SnGeSi2 (space group I-42d)
functional: DD-RSH-CAM with spin-orbit coupling
calculated smallest vertical gap relative to the band gap Eg, both from DD-RSH-CAM: 0.15 eV